Calculated properties

Q: What does SevenNet-l3i5+D3(BJ) (machine-learned potential) give for tetragonal ordered Hf0.25Zr0.75S2 (space group P-4m2)?
A: The lowest optical phonon at the zone centre (negative if imaginary) is -34.73 cm⁻¹.

Q: What does GGA-PBE give for rhombohedral In2Sc2YN5 (space group R3m)?
A: The lowest optical phonon at the zone centre (negative if imaginary) is 74.38 cm⁻¹.

Q: What does GGA-PBE give for ScNbO4 (space group Cmmm)?
A: The lowest optical phonon at the zone centre (negative if imaginary) is -149.6 cm⁻¹.

Q: What does SevenNet-l3i5 (machine-learned potential) give for tetragonal WFeSr3O7 (space group I4mm)?
A: The lowest optical phonon at the zone centre (negative if imaginary) is 59.65 cm⁻¹.

Q: What does GGA-PBE give for rhombohedral Y2ScLaO6 (space group R3)?
A: The lowest optical phonon at the zone centre (negative if imaginary) is 119.6 cm⁻¹, the mean electronic relative permittivity is 4.428, the long-wavelength refractive index (mean over directions) is 2.104 and the birefringence (extraordinary less ordinary index) is -0.066.

Task: estimate the GGA-PBEsol result for orthorhombic AuAgSe (space group Cmcm).
Answer: lowest optical phonon at the zone centre (negative if imaginary) 25.34 cm⁻¹

Q: What does MACE-MPA-0 (machine-learned potential) give for Mg2CdZn3Te6 (space group P3m1)?
A: The lowest optical phonon at the zone centre (negative if imaginary) is 20.65 cm⁻¹.

Task: estimate the SevenNet-l3i5 (machine-learned potential) result for SnGeS3Se (space group P1).
Answer: lowest optical phonon at the zone centre (negative if imaginary) 57.06 cm⁻¹

Task: estimate the GGA-PBE result for In2PAs (space group P-4m2).
Answer: lowest optical phonon at the zone centre (negative if imaginary) 58.12 cm⁻¹

Q: What does GGA-PBEsol give for tetragonal NbCs3O8 (space group I-42m) (on the lattice of Rb3NbO8)?
A: The lowest optical phonon at the zone centre (negative if imaginary) is 50.04 cm⁻¹, the mean electronic relative permittivity is 3.312, the long-wavelength refractive index (mean over directions) is 1.820 and the birefringence (extraordinary less ordinary index) is 0.006.

Q: What does GGA-PBE give for NiHfF6 (space group Fm-3m)?
A: The lowest optical phonon at the zone centre (negative if imaginary) is -25.01 cm⁻¹.

Q: What does Stillinger-Weber (force field) give for a sheet of WMoS4 (+1.6% uniaxial strain along a shortest lattice vector)?
A: The lowest optical phonon at the zone centre (negative if imaginary) is 141.8 cm⁻¹.

Q: What does SevenNet-0 (machine-learned potential) give for tetragonal ordered Hf0.5Zr0.5GeO4 (space group P-4m2)?
A: The lowest optical phonon at the zone centre (negative if imaginary) is -140.2 cm⁻¹.

Task: estimate the LDA result for Cs2Sn2Cl3Br3 (space group Cm).
Answer: lowest optical phonon at the zone centre (negative if imaginary) 14.49 cm⁻¹

Q: What does GGA-PBE give for tetragonal germanium disulfide (space group I-42d)?
A: The lowest optical phonon at the zone centre (negative if imaginary) is 88.19 cm⁻¹.

Task: estimate the PET-OMAD-S (machine-learned potential) result for a nanosheet of ordered Sn0.5Ge0.5Se2 (+2.4% biaxial strain in its plane).
Answer: lowest optical phonon at the zone centre (negative if imaginary) 62.68 cm⁻¹

Q: What does GGA-PBE give for Na2AuP (space group Cmcm) (-0.5% uniaxial strain along [001])?
A: The lowest optical phonon at the zone centre (negative if imaginary) is 34.72 cm⁻¹.

Task: estimate the PET-MAD-S 1.6 (machine-learned potential) result for trigonal Bi3Sn2In3Au7 (space group P3m1).
Answer: lowest optical phonon at the zone centre (negative if imaginary) 12.98 cm⁻¹

Task: estimate the PET-OMat-S (machine-learned potential) result for rhombohedral ordered AlP0.5Sb0.5 (space group R3m) (at 6 GPa).
Answer: lowest optical phonon at the zone centre (negative if imaginary) 53.57 cm⁻¹

Q: What does MACE-MPA-0 (machine-learned potential) give for monoclinic Sn2NiPdAg4 (space group Pm)?
A: The lowest optical phonon at the zone centre (negative if imaginary) is 49.76 cm⁻¹.

Task: estimate the GGA-PBE result for tetragonal zirconia (space group P4_2/nmc) (+1% biaxial strain in the (001) plane).
Answer: lowest optical phonon at the zone centre (negative if imaginary) 40.81 cm⁻¹, mean electronic relative permittivity 5.507, long-wavelength refractive index (mean over directions) 2.347 and birefringence (extraordinary less ordinary index) -0.184
In experiments on ZrO2 (tetragonal, P42/nmc), the refractive index is 2.05 (film, visible region, approximate). In experiments on unstrained ZrO2 (baddeleyite, P21/c), the size of the birefringence is 0.07 (greatest minus least index). In experiments on unstrained ZrO2 (tetragonal, P42/nmc), the electronic permittivity is 4.9 (average over directions).

Q: What does GGA-PBEsol give for orthorhombic Sn8AuCo (space group C222)?
A: The lowest optical phonon at the zone centre (negative if imaginary) is 46.23 cm⁻¹.

Task: estimate the GGA-PBEsol result for Ca2NCl (space group R-3m) (-2% uniaxial strain along [0001]).
Answer: lowest optical phonon at the zone centre (negative if imaginary) 140.8 cm⁻¹ and mean electronic relative permittivity 4.792

Task: estimate the LDA result for rock salt scandium arsenide (space group Fm-3m) (-2% biaxial strain in the (001) plane).
Answer: lowest optical phonon at the zone centre (negative if imaginary) 249.0 cm⁻¹

Task: estimate the GGA-PBEsol result for rhombohedral Al2CS (space group R3m) (-1% uniaxial strain along [1-100]).
Answer: lowest optical phonon at the zone centre (negative if imaginary) 140.4 cm⁻¹

Task: estimate the rev-vdW-DF2 result for trigonal GeSSe (space group P3m1).
Answer: lowest optical phonon at the zone centre (negative if imaginary) 114.2 cm⁻¹

Q: What does MACE-MPA-0 (machine-learned potential) give for tetragonal Al2Fe (space group I4/mmm) (on the lattice of RuAl2)?
A: The lowest optical phonon at the zone centre (negative if imaginary) is 166.4 cm⁻¹.

Task: estimate the rev-vdW-DF2 result for trigonal ordered In0.75Ga0.25Te0.5Se0.5 (space group P3m1).
Answer: lowest optical phonon at the zone centre (negative if imaginary) 15.98 cm⁻¹

Task: estimate the EAM (force field) result for orthorhombic PdNi3 (space group Cmmm).
Answer: lowest optical phonon at the zone centre (negative if imaginary) -69.03 cm⁻¹

Q: What does GGA-PBEsol give for ScAlN2 (space group R-3m) (+3% uniaxial strain along [11-20])?
A: The lowest optical phonon at the zone centre (negative if imaginary) is 196.5 cm⁻¹.

Task: estimate the r2SCAN+rVV10 result for Rb2NiTe2 (space group Immm).
Answer: lowest optical phonon at the zone centre (negative if imaginary) 44.50 cm⁻¹

Q: What does PET-OMat-S+D3(BJ) (machine-learned potential) give for O3-RuNaO2 (-4.5% uniaxial strain along [0001], other dimensions held)?
A: The lowest optical phonon at the zone centre (negative if imaginary) is 216.4 cm⁻¹.